Simulation summary

| crystal | symmetry | system | method | calculated energy gap [eV] |
|---|---|---|---|---|
| tetragonal K2HgSiSe4 | No. 121 | on the lattice of K2HgGeSe4 | hybrid DFT (HSE06) | 2.7 |
| orthorhombic Ca8BiSbTe4Br2 | No. 21 | - | CAM-B3LYP | 3.7 |
| tetragonal Cs2N3Br | No. 127 | - | HSEsol | 5.1 |
| cubic Sc4GeTe3 | No. 221 | +2% biaxial strain in the (001) plane | hybrid DFT (HSE06) | 0.0 |